Computed values

According to HISS, Hf-site Sn adjacent to O-site C (Sn_Hf–C_O) in baddeleyite-type HfO2 (O site surrounded by 3 Hf atoms averaging 2.08 Å away, m_tot(q = +2) = 0 μB, m_tot(q = +1) = 1 μB, q = +1 not in its ground-state configuration) (remark: it has rearranged away from the named sites; one charge is never the lowest (negative U); the host also self-traps holes; such values missed their lab check) has a vertical PL energy, valence band hole captured by the defect at q = +1 of 4.10 eV and a vertical photoionisation energy for hole release from charge state +2 of 6.41 eV.
According to DFT-LDA, Ti-doped polar orthorhombic HfO2 (Pca2₁) with Ti on 6.25% of cation sites ((001) epitaxial film, biaxial strain of +1%, alloy modelled by one Hf30Ti2O64 SQS, spatially uniform switching by oxygen transit through the metal planes, via Pbcm) (remark: not checked against measurements) has a polarisation switching barrier of 151.6 meV per formula unit, an energy of the switched state relative to the initial state, with the dopant sites unchanged of 0.1 meV per formula unit and a P_s = ΔP/2 along the c axis of 68.6 μC/cm2.
At the PBEsol on HSE06 geometries level, a Ga vacancy adjacent to Ga-site Si (V_Ga–Si_Ga) in GaP (charge -1, spin 1/2, about C1 symmetry, nucleus: P with 4 Ga at 2.36 to 2.38 Å, 3.84 Å from the atom with the most spin, the higher in isotropic coupling's size of 2 such) shows a Voronoi atomic spin population ρ of 0.037 electrons.
At the HSE06-D3(BJ)//r2SCAN+rVV10 with a CCSD(T) cluster correction level, the reaction N-H* + SiH2(NMe2)2 → N-SiH2(NMe2)* + HNMe2 (first ligand exchange) on (0001) surface of β-Si3N4 covered with NH2 (6.0 nm⁻²) and NH (6.0 nm⁻²) (A_cell = 1.50 nm²) (remark: r2SCAN+rVV10 missed its lab check on barriers; a higher saddle may lie on the way) shows a barrier height ΔE‡ referenced to the adsorbed reactant state of 1.28 eV, a ΔE_TS (vs. separated reactants) of 0.70 eV, a reverse activation energy relative to the adsorbed products of 1.41 eV and an overall barrier height including desorption, max(E_j − E_i) over all states i and later states j of 1.28 eV.
According to PBEsol ΔSCF on r2SCAN+rVV10 geometries, a Ru atom (bonded to 9 C, and to Ge of the surface) of intact adsorbed RuCp2 on clean Ge(100)-p(2×2) with buckled dimers (θ = 0.78 nm⁻²) (remark: its lab check passed, but had no case like this; partly dissociated, with a bond stretched by over 18%; its calibration, in a metal, may not carry over; less sure for a transition metal in a compound) has a Ru 3d5/2 BE (vs. E_vac of the adsorbate-free surface, one-point calibration to experiment) of 285.26 eV.
According to RPBE//rev-vdW-DF2, the reaction HCOOH* → COOH* + H* on Ru(10-15) precovered with 2.2 tmm per nm² (1.35 nm² cell, tmm: trimethylenemethane) (remark: the layer has a lower arrangement that the search missed; the barrier may be too high, as the path starts above the reactants' lowest state; counts from the reactant's rearranged layer; the top may be too high, as its layer is in a higher form than the reactant's; the search may have missed a lower arrangement of the layer; any barrier to entering the layer is left out) has a transition-state level on the energy profile, with the gas-phase reactant as zero of 0.10 eV.
At the r2SCAN+rVV10 level, a (0001)-cut slab of B4 (wurtzite, P63mc) ZnO with 6 cationic layers and vacuum on both sides (2×2 slab, positive and negative faces covered with OH⁻ and H⁺, respectively, at 2 per 36 Å² each) (remark: not checked against measurements) shows an ECoN in cation layer 1 (numbered from the positive face of the polarization) of 4.3, an ECoN in cation layer 2 (numbered from the positive face of the polarization) of 4.0, an ECoN in cation layer 3 (numbered from the positive face of the polarization) of 4.0, an ECoN in cation layer 4 (numbered from the positive face of the polarization) of 4.0, an ECoN in cation layer 5 (numbered from the positive face of the polarization) of 4.0 and an ECoN in cation layer 6 (numbered from the positive face of the polarization) of 3.8.
At the r²SCAN level, In-site Si adjacent to In-site Al (Si_In–Al_In) in cubic In2O3 (charge +1, C1 symmetry, local vibrational mode: the 4th highest of 8 found about its light atoms, mainly a stretch of O-Si) (remark: its lab check passed, but had no case like this; the structure may be metastable in r2SCAN; the defect has a further local mode, which wasn't calculated) shows a harmonic frequency ω of 707 cm⁻¹, a harmonic frequency with the defect's ²⁸Si replaced by ³⁰Si of 703 cm⁻¹ and a harmonic vibrational frequency with ¹⁸O substituted for ¹⁶O at an O site 1.70 Å from the defect Si atom of 695 cm⁻¹.
At the rev-vdW-DF2 level, CH3CH2CH2 adsorbed on Al/Cu-terminated θ-CuAl2(101) (remark: this method missed its lab check) shows a formation energy relative to CH4(g) and H2(g) of 1.50 eV.
At the r²SCAN level, an O atom (bonded to 2 Ga at 1.80 to 1.97 Å) in amorphous Ga-Zn mixed oxide with a molar Ga-to-Zn ratio of 5:1 (undefected host, quenched structure no. 6) (remark: such values missed their lab check; a learned potential made the glass) shows a ¹⁷O QCC (C_Q) of 6.36 MHz and an electric-field-gradient (EFG) asymmetry η of 0.75.
At the ωB97M-V/SMD//B3LYP-D4 level, the first transition state in the aqueous cleavage of the Sn-O bond of SnF3-OSi(OH)3 (a cluster model of a silicate of Sn) by F⁻ (3 further explicit waters, etchant at 1 mol/L, a path on which the metal first binds the new group; at this point: Sn-F forms and 2 H transfers) shows a Wiberg index of the scissile Sn–O bond to the leaving group of 0.62, an intrinsic atomic orbital (IAO) charge on the Sn center of 2.09 e, an intrinsic atomic orbital (IAO) charge of the departing oxygen of -1.03 e and a Sn-F WBO (bond being formed) of 0.05.
According to harmonic transition-state theory on rev-vdW-DF2, the reaction CH3OH* → CH3* + OH* on Mo(321) precovered with 1.2 PhEt per nm² (1.67 nm² cell, PhEt: ethylbenzene) (remark: this method missed its lab check on clean surfaces' barriers; any barrier to entering the layer is left out) has a log10 of the reactive sticking coefficient at 300 °C, neglecting site blocking by the layer of -1.7.
According to PBEsol on HSE06 geometries, Ga-site Ir (Ir_Ga) in GaN (charge 0, spin 1, about Cs symmetry, nucleus: Ga with 4 N at 1.94 to 1.96 Å, 3.22 Å from the atom with the most spin, mean of 2 alike) (remark: the isotropic part lacks core polarization) has a gallium-69 contact hyperfine constant of 36.8 MHz and a ⁶⁹Ga anisotropic hyperfine parameter b (A∥ = a + 2b) of 1.97 MHz.
At the r²SCAN level, Al-site Hf adjacent to Al-site Ge (Hf_Al–Ge_Al) in AlN (in the q = 0 charge state) shows a Bader effective charge of an individual N atom at a distance of 2.0 Å from the defect center of -2.17 e, a Bader effective charge of an individual N atom at a distance of 2.2 Å from the defect center of -2.20 e, a Bader effective charge of an individual N atom at a distance of 2.5 Å from the defect center of -2.22 e, a Bader effective charge of an individual N atom at a distance of 2.6 Å from the defect center of -2.23 e, an Al Bader charge (mean of 2 atoms, 2.8 Å from defect centre) of 2.41 e and a Bader effective charge of an individual Al atom at a distance of 2.9 Å from the defect center of 2.41 e.
According to DD-r2SCAN, Cd-site Na (Na_Cd) in CdTe (lowest-energy configuration for each charge state) (remark: not checked against measurements) has an isotropic elastic dipole in charge state -1 with the Fermi level at the VBM (positive for lattice expansion) of 1.9 eV.
At the LAK ΔSCF on r2SCAN geometries level, a Zr atom (bonded to 4 O at 2.20 to 2.29 Å and 1 N at 2.27 Å; bonded to the added N; 2.4 Å into the orthorhombic Hf0.5Zr0.5O2 from the electrode's outer plane that the polarization points towards) at interstitial N (1.4 Å outside the electrode's outer plane that the polarization points towards) in a stack of TiN(111)/orthorhombic Hf0.5Zr0.5O2/TiN(111) stack (remark: atoms' shifts narrowly missed their lab check; one small model of the interface; the stack's own moments are left out; without the defect, a final state screened by an electron from the metal, up to 1 eV under the poorly screened one) shows a Zr 3d binding energy shift with respect to the same atom without the defect of 0.37 eV.
At the r2SCAN+rVV10 level, a substrate-free Hf0.5Zr0.5O2 film with a thickness of 6 cation layers, cut parallel to the (001) plane of the polar Pca21 crystal (each surface takes up 2 H2O per 26 Å² cell, polar direction c, Hf and Zr ordered in alternate layers, face polarities refer to the film as cut) (remark: not checked against measurements; the film left that phase as it relaxed, and what it became depends on the search) shows a mean d(M–O_3c) at the P⁻ surface of 2.08 Å and a ⟨q_Bader⟩ of O bound to 3 cations at the P− face of -1.29 e.
At the HSE06 on r2SCAN geometries level, an O atom (bonded to 2 In, 1 Ga and 1 Zn; to 1 In, 1 Ga and 1 Zn without the defect; 3.72 Å from the defect) at an O vacancy (charge +2; the missing O was bonded to 1 Ga and 2 Zn; nearest metals Zn at 2.0 Å, Ga at 2.4 Å, Zn at 2.7 Å, Zn at 2.8 Å and Ga at 3.3 Å) in amorphous phase of In-Ga-Zn-O with 2:1:3 cation stoichiometry (remark: such values missed their lab check; a learned potential made the glass; includes a lasting rearrangement of the glass) shows a ¹⁷O QCC (C_Q) of 4.11 MHz.
According to r2SCAN+rVV10, the reaction CBr4(g) → CBr3* + Br* (dissociative adsorption; CBr3 goes to the As atom and Br to the In atom) at a threefold atom at the trench's edge and the dimer atom that it bears (bare In and bare As) on clean β2(2×4)-reconstructed InAs(001) (in-plane supercell area 2.96 nm²) (remark: not checked against measurements) has a binding energy before reaction (negative if bound) of -0.83 eV and a reaction energy ΔE, separated reactants → product of -2.54 eV.
At the r²SCAN level, an O atom (bonded to 1 In and 2 Ga at 1.84 to 2.11 Å) in amorphous In-Ga mixed oxide with a molar In-to-Ga ratio of 1:2 (undefected host, quenched structure no. 5) (remark: such values missed their lab check; a learned potential made the glass) shows a ¹⁷O QCC (C_Q) of 4.35 MHz and an electric-field-gradient (EFG) asymmetry η of 0.37.
At the PBE0-D3(BJ) on r2SCAN+rVV10 geometries level, the reaction Nb-O + NH3 → Nb-NH2 + H-O of one molecule with one Nb-O bond in Nb2O5 with an amorphous structure (single typical site: bond length 2 Å, Nb under attack with 6 O neighbors, departing O with 2 Nb neighbors and a bond angle of 148°) (remark: the same calculation in r2SCAN+rVV10 missed its lab check on reaction energies; a learned potential made the glass; other bonds change too; the search is unsure in glasses with a metal; the attacked bond doesn't fully break) shows a reaction energy ΔE referenced to the isolated molecule and the bare glass, negative if favorable of 0.44 eV.
According to RPBE on r2SCAN geometries, Cd hopping between interstitial positions in Si2Ti (space group Cmcm, No. 63) (a < c < b) (remark: not checked against measurements) has an energy barrier for migration parallel to [100] of 1.31 eV, an E_m in the (010) plane of 1.43 eV, an upper limit on the migration energy for diffusion in all three dimensions of 1.74 eV, a solution energy at the highest saddle point, relative to bulk Cd of 6.79 eV, an E_int − E_min, with E_int for the true interstitial and E_min for the lowest-energy form, on a host site of 0.98 eV and an E_m for the direct interstitial mechanism, solute never residing on a host site of 1.45 eV.
At the harmonic transition-state theory on RPBE//rev-vdW-DF2 level, SiI3OCH3(a) → SiI2OCH3(a) + I(a) on the Si-terminated (10-12) face of NbSi2 (remark: further bonds break past the saddle; the reactant is unbound in this method, so this means little) shows a base-10 logarithm of the forward reaction rate constant in s⁻¹ at 200 °C of 11.0, a base-10 logarithm of the forward reaction rate constant in s⁻¹ at 300 °C of 11.3 and a base-10 logarithm of the forward reaction rate constant in s⁻¹ at 400 °C of 11.6.
According to HSE06-D3(BJ)//r2SCAN+rVV10, the reaction Ga(CH3)2* + H* → GaCH3* + CH4(g) (elimination from an adsorbed fragment; the group's CH3 leaves with the other site's H) at the two atoms of one dimer (Ge-Ga(CH3)2 and Ge-H) on otherwise H-terminated Si(001)-(2×1) (A_cell = 2.36 nm²) (remark: not checked against measurements) has an energy of the separated products relative to the initial state of 0.72 eV, a ΔE to the adsorbed products (before desorption) of 0.53 eV and a desorption energy of the gaseous byproduct of 0.19 eV.
According to PW6B95-D3(BJ)//ωB97X-D3(BJ), the gas-phase ligand exchange WHF5 + BH3 → WH2F4 + BH2F (remark: not checked against measurements) has a ΔH_r(T = 298 K) of -64.5 kJ/mol.
At the HSE06 on r2SCAN geometries level, an O atom (bonded to 1 In, 1 Ga and 1 Zn; 3.11 Å from the defect) at an O vacancy holding one H (charge -1; as H on metal; the missing O was bonded to 2 In and 2 Zn; nearest metals Zn at 1.7 Å, Zn at 1.9 Å, In at 2.4 Å, Zn at 2.5 Å and Ga at 3.2 Å) in amorphous phase of In-Ga-Zn-O with 3:1:1 cation stoichiometry (remark: such values missed their lab check; a learned potential made the glass; it may ionize in a larger cell; metals trap two of the electrons, and in HSE06 such forms are almost never as stable as charge +1; includes a lasting rearrangement of the glass) shows a ¹⁷O QCC (C_Q) of 4.15 MHz.
At the spin-polarized r2SCAN+rVV10 on geometries relaxed without spin level, a w-GaN(0001) capacitor with IrO2-terminated SrIrO3(001) electrodes under short-circuit boundary conditions (d = 8 cation planes, cubic perovskite SrIrO3 strained onto the film lattice, single-domain state) (remark: the same calculation in r2SCAN+rVV10 missed its lab check; an electrode reconstructed; an interface reacted; sensitive to spin; includes any change in the interface's bonding) shows an electron barrier change ΔΦ_n upon polarization switching (away from the electrode minus toward it) of -0.03 eV.
According to HSE, a Zr substitutional (Zr_C) in cubic diamond (C) (charge +1, spin 1/2, about Cs symmetry, nucleus: Zr with 12 C at 1.90 to 2.65 Å, part of the defect, 1.9 Å from the atom with the most spin) (remark: the isotropic part lacks core polarization) has a ⁹¹Zr anisotropic hyperfine coupling constant b (A∥ = a + 2b) of -31.4 MHz.
At the r²SCAN level, interstitial argon atom at a pure-edge Lomer dislocation in Si (space group Fd-3m, No. 227) (Burgers vector 1/2⟨110⟩, line along ⟨110⟩, glide plane (001), core structure: 5/7 ring, one defect per 15.4 Å of line) (remark: this method missed its lab check; the crystal between the cell's cores is strongly sheared) shows a dislocation binding energy for a Fermi level 0.21 eV above the valence band maximum, positive if attractive of 3.90 eV and a dislocation binding energy for a Fermi level 0.54 eV above the valence band maximum, positive if attractive of 3.90 eV.
According to harmonic transition-state theory on rev-vdW-DF2, the reaction CH2NH2* → CHNH2* + H* on Al/Cu-terminated η2-CuAl(001) (axes b < c < a) (remark: this method missed its lab check on barriers; a much lower path may exist) has a base-10 logarithm of the forward reaction rate constant in s⁻¹ at 200 °C of -2.9, a base-10 logarithm of the forward reaction rate constant in s⁻¹ at 300 °C of 0.1, a base-10 logarithm of the forward reaction rate constant in s⁻¹ at 400 °C of 2.2 and a 300 °C reverse rate constant per site at unit coverages, log10(k/s⁻¹) of 6.3.
At the rev-vdW-DF2 level, Rh(hfac)(CO)2 adsorbed on Rh(111) precovered with 4.5 C2H5 per nm² (1.57 nm² cell, hfac: hexafluoroacetylacetonate) shows a shortest Rh(adsorbate)–Rh(surface) bond length of 2.70 Å, a shortest C-Rh distance (adsorbate C, surface Rh) of 1.92 Å, a length of the longest Rh-C bond within the adsorbed species of 2.03 Å, a length of the longest C-O bond within the adsorbed species of 1.27 Å, a Rh–O bond length in the adsorbate of 2.12 Å and a longest C-C bond length in the adsorbate of 1.55 Å.
According to r²SCAN, the polar Pca2₁ phase of HfO2 with 12.5 cat.% La and 6.25 cat.% Mo (σ = 0, Hf26La4Mo2O64 SQS (one configuration), monodomain, direction 1 = longest axis, direction 3 = +P defined from the fluorite structure) (remark: not checked against measurements) has a stiffness tensor element c11 of 226 GPa, a stiffness tensor element c22 of 334 GPa, a stiffness tensor element c33 of 334 GPa, a stiffness tensor element c23 of 120 GPa, a stiffness tensor element c13 of 70 GPa and a stiffness tensor element c12 of 100 GPa.